Simulation summary

Y2MgSnO6 in P4/mmm (cell parameters taken from La2MgSnO6) was studied in PBEsol, where its average nearest-neighbor distance ⟨dNN⟩ equals 2.106 Å and its mean Y-site bond distance (CN = 12) equals 2.829 Å.
MoCrSi2 in P21 (-1.6% (001) biaxial strain) was studied in PBE, where its computed band gap Eg equals 0.0 eV.
Within PBEsol, TaW in Cmmm (+2.4% biaxial strain in the (001) plane, other dimensions held) is found to have a min. optical phonon freq. at Γ (imag. as negative) of 138.5 cm-1.
Sr2TiGeO6 in Fm-3m was studied in SevenNet-l3i5 (machine-learned potential), where its min. optical phonon freq. at Γ (imag. as negative) equals 56.49 cm-1.
zinc metasilicate (ZnSiO3) in C2/m was studied in PBEsol, where its computed band gap Eg equals 2.6 eV.
Within SevenNet-0 (machine-learned potential), Sc8P3I3 in C2/m (remark: without LO-TO splitting) is found to have a highest-frequency Γ mode without LO–TO splitting of 310 cm-1.
A nanosheet of Sb2SeTe2 (biaxially strained in plane by +1.6%) was studied in PBEsol (remark: doubtful), where its E_vac − E_VBM equals 5.0 eV.
MgZnIn4O8 in F-43m was studied in SevenNet-0 (machine-learned potential), where its incompressibility equals 131 GPa.
Within PBEsol, MoSi2C3 in P3m1 (+0.5% (0001) biaxial strain) is found to have a mean atomic volume of 11 Å^3/atom.
MnFeNiO4 in Imma (uniaxial strain ∥ [100]: +1.6%) was studied in LDA, where its near-Fermi-level density of states (DOS, window half-width ≈ 0.4 eV) equals 0.466 states/eV per atom, its spin polarisation in the vicinity of the Fermi level equals 36.51 % and its largest on-site spin moment equals 3.225 μB.
Within MACE-MPA-0 (machine-learned potential), CuZn4 in C2/m is found to have a mean atomic volume of 14 Å^3/atom.
cadmium metastannate (CdSnO3) in Pnma was studied in PBE, where its energy per atom referenced to the C2/m structure equals -45.32 meV atom⁻¹.
Fe3Ga3N4Cl4 in Imm2 was studied in PBEsol, where its net magnetic moment μ equals 0.8 Bohr magnetons per atom.
strontium magnesium tungstate (Sr2MgWO6) in I4/m was studied in vdW-DF-C09, where its computed direct band gap equals 2.976 eV. Experimentally, it has an optical gap of 3.6 eV (onset of absorption, approximate).
Within PBE, PtAu in P4/mmm (-0.5% (110) biaxial strain) is found to have a near-Fermi-level density of states (DOS, window half-width ≈ 0.2 eV) of 0.830 states/eV per atom, a ⟨vF⟩ of 4.756 10⁵ m/s, an energy difference ΔE with respect to the unstrained lattice of 0.188 meV atom⁻¹ and a ⟨σ∥⟩ (tension positive) of -0.481 GPa.
ordered Si0.5Ge0.25Sn0.25 in R3m (uniaxial strain ∥ [0001]: +1%, transverse dimensions constant) was studied in PBE, where its average nearest-neighbor distance ⟨dNN⟩ equals 2.486 Å, its shortest Ge–X distance (X in the first shell) equals 2.431 Å and its distance from Ge to its farthest first-shell neighbor equals 2.600 Å.